DFT results

monoclinic InSc2Y3N6 (P2/m) by DFT (r2SCAN) → hole effective mass m_h* harmonically averaged over directions 0.524 m₀
trigonal AlGa2As3 (P3m1), -1.5% (0001) biaxial strain by rSCAN → hole effective mass m_h* harmonically averaged over directions 0.177 m₀
Cd2ZnSSe2 (I-4m2) by DFT (PBE) → hole effective mass m_h* harmonically averaged over directions 0.206 m₀, G_Hill 19.19 GPa, isotropic Young's modulus in the Voigt–Reuss–Hill (VRH) scheme 51.18 GPa, C11 81.81 GPa, C12 27.10 GPa
orthorhombic MoO3 (Ama2), at the lattice parameters of CrO3 by DFT (LDA) (remark: doubtful) → hole effective mass m_h* harmonically averaged over directions 2.037 m₀